crystal	theory	remark	result
trigonal Ni2In3(01-11)/anti-Ruddlesden–Popper Ca4Bi2O(001) junction	r²SCAN+rVV10	this method failed a lab check: work of separation	work of separation 0.939 J/m²
pyrochlore lanthanum zirconate (110)/hexagonal magnesium telluride (11-20) junction	r²SCAN+rVV10	-	work of separation 0.626 J/m²; shortest distance across 1.91 Å; interface dipole -1.42 eV
fcc actinium(100)/rhombohedral Ca2AsI(10-14) junction	r²SCAN+rVV10	this method failed a lab check: work of separation	work of separation 0.752 J/m²
zinc-blende beryllium telluride (100)/zinc-blende zinc telluride (100) junction, coincidence cell 2	r²SCAN+rVV10	-	work of separation 0.793 J/m²; shortest distance across 2.38 Å; interface dipole 0.225 eV
hexagonal palladium silicide (0001)/orthorhombic Sr2Sn(100) junction	r²SCAN+rVV10	this method failed a lab check: work of separation	work of separation 2.14 J/m²
fcc palladium(111)/hexagonal cobalt(0001) junction	r²SCAN+rVV10	-	work of separation 4.37 J/m²; shortest distance across 2.37 Å; contact potential 0.150 eV
tetragonal tantalum dioxide (100)/cubic iron(II,III) oxide (111) junction	r²SCAN+rVV10	-	work of separation 1.73 J/m²; shortest distance across 1.87 Å; contact potential -0.919 eV
chalcopyrite silver indium telluride (110)/orthorhombic Ca3SiO(001) junction	r²SCAN+rVV10	-	work of separation 1.35 J/m²; shortest distance across 2.51 Å; interface dipole 2.36 eV
P42/mnm GeO2(101) on Pmc21 AlGaN2(010) [wurtzite (10-10)]	r²SCAN+rVV10	-	work of separation 0.867 J/m²; shortest distance across 1.97 Å; interface dipole 0.813 eV
L12 CuAu3(110)/monoclinic lanthanum tantalate (100) junction	r²SCAN+rVV10	this method failed a lab check: work of separation	work of separation 1.14 J/m²
Fm-3m NaF(100) on Fm-3m KCl(100), fit 2	r²SCAN+rVV10	-	work of separation 0.215 J/m²; shortest distance across 2.88 Å; interface dipole 0.226 eV
gold(111) deposited on baddeleyite-structured zirconia(111)	r²SCAN+rVV10	this method failed a lab check: a work of adhesion's change between two substrates	work of separation 0.660 J/m²; work of adhesion (at most twice the metal's surface energy) 0.663 J/m²; contact angle 117 degrees